Computed values

At the DFT (r2SCAN) level, a Ge substitutional on Sb in Hf$_{2}$CSb (R$\bar{3}$m, #166) (1 out of 7) shows a substitution energy of 0.00 eV.

At the WC level, the (11$\bar{2}$0) face of YGaGe (P3m1, #156) (10.3 Å thick) (remark: doubtful: the cell's symmetry or starting geometry may have kept it from a lower structure) shows an electronic density of states near the Fermi level (within about 0.2 eV) of 0.407 states/eV per atom.

At the MS0 level, the (010) face of ordered PbS$_{0.75}$Se$_{0.25}$ (Pmmn, #59) (9.0 Å thick) (remark: doubtful: it includes the strain energy of another functional's geometry) shows a surface energy γ of 0.25 J m-2.

At the PBEsol+DMFT level, Ru$_{2}$CoAl$_{3}$ (I4/mmm, #139) shows a maximum PM-phase persistent d-shell moment of 0.158 Bohr magnetons and a largest instantaneous d-shell magnetic moment of 1.383 Bohr magnetons.

According to DFT (r2SCAN), a neutral Cu-on-Co antisite defect in CoNi$_{3}$Cu$_{4}$ (P$\bar{4}$m2, #115) (32-atom simulation cell, with respect to the elemental phases) has a formation enthalpy of -0.25 eV.

At the PET-OMAD-S (machine-learned potential) level, the (11$\bar{2}$0) face of trigonal K$_{2}$SiH$_{6}$ (5.3 Å thick) shows a surface energy γ of 0.38 J m-2.

At the BLYP level, MoSi$_{5}$C$_{6}$ (P3m1, #156) shows an electronic density of states near the Fermi level (within about 0.4 eV) of 0.186 states/eV per atom.

According to DFT (LDA), Mn$_{4}$FeNi$_{5}$ (C2/m, #12) has a net magnetization of 2.02 μB per atom.